Computed values

When Cd2YPO6 (R-3) is calculated with PBEsol, the hole eff. mass (directional harmonic avg.) is 3.143 m₀, the Voigt–Reuss–Hill shear modulus is 81.07 GPa, the Hill-averaged Young's modulus is 212.5 GPa, the Poisson's ratio from the Hill-averaged bulk and shear moduli is 0.311 and the polycrystalline longitudinal sound velocity is 6.699 km/s. When ordered ZnS0.2Se0.8 (I-4m2) is calculated with r²SCAN, the hole eff. mass (directional harmonic avg.) is 0.304 m₀.